- Sb2S3, sheet, +0.8% biaxial strain in its plane: revPBE+D3(BJ) electron affinity 4.4 eV